First-principles data

scalar-relativistic MP2 predicts that an isolated neutral Cu–Rb atom pair (lowest potential curve found, separated-atom asymptote set to zero) (remark: not checked against measurements) has an interaction energy at a separation of 2.4 Å of -0.890 eV.

scalar-relativistic Hartree-Fock gives an isolated pair of neutral C and Sb atoms (lowest electronic state found, relative to the separate atoms) (remark: not checked against measurements) an interaction energy at a separation of 0.5 Å of 666.8 eV, an interaction energy at a separation of 0.6 Å of 380.0 eV, an interaction energy at a separation of 0.7 Å of 225.7 eV, an interaction energy at a separation of 0.8 Å of 140.4 eV, an interaction energy at a separation of 0.9 Å of 90.52 eV and an interaction energy at a separation of 1 Å of 59.23 eV.

scalar-relativistic Hartree-Fock predicts that an isolated neutral Ag–Lu atom pair (lowest potential curve found, separated-atom asymptote set to zero) (remark: not checked against measurements) has an interaction energy at a separation of 0.9 Å of 383.6 eV, an interaction energy at a separation of 1 Å of 234.5 eV, an interaction energy at a separation of 1.1 Å of 147.5 eV, an interaction energy at a separation of 1.2 Å of 94.69 eV, an interaction energy at a separation of 1.3 Å of 61.63 eV and an interaction energy at a separation of 1.4 Å of 40.53 eV.

scalar-relativistic MP2 predicts that an isolated neutral H–P atom pair (lowest potential curve found, separated-atom asymptote set to zero) (remark: not checked against measurements) has an interaction energy at a separation of 1.2 Å of -2.195 eV.

scalar-relativistic ωB97M-V gives an isolated neutral Sr–Ag atom pair (lowest potential curve found, separated-atom asymptote set to zero) (remark: not checked against measurements) an interaction energy at a separation of 0.3 Å of 10626.7 eV, an interaction energy at a separation of 0.35 Å of 7241.1 eV, an interaction energy at a separation of 0.4 Å of 5119.4 eV, an interaction energy at a separation of 0.45 Å of 3599.9 eV, an interaction energy at a separation of 0.5 Å of 2606.3 eV and an interaction energy at a separation of 0.6 Å of 1481.8 eV.

scalar-relativistic MP2 predicts that an isolated neutral Mn–Sb atom pair (lowest potential curve found, separated-atom asymptote set to zero) (remark: not checked against measurements) has an interaction energy at a separation of 2.4 Å of -0.063 eV.

scalar-relativistic ωB97M-V predicts that an isolated neutral B–Pt atom pair (lowest potential curve found, separated-atom asymptote set to zero) (remark: not checked against measurements; lacks spin-orbit coupling, which matters here) has an interaction energy at a separation of 1.4 Å of -1.452 eV and an interaction energy at a separation of 1.5 Å of -3.624 eV.

scalar-relativistic ωB97M-V gives an isolated neutral Kr–Au atom pair (lowest potential curve found, separated-atom asymptote set to zero) (remark: not checked against measurements) an interaction energy at a separation of 1.4 Å of 41.88 eV, an interaction energy at a separation of 1.5 Å of 27.54 eV, an interaction energy at a separation of 1.6 Å of 18.10 eV, an interaction energy at a separation of 1.8 Å of 7.774 eV, an interaction energy at a separation of 2 Å of 3.336 eV and an interaction energy at a separation of 2.2 Å of 1.450 eV.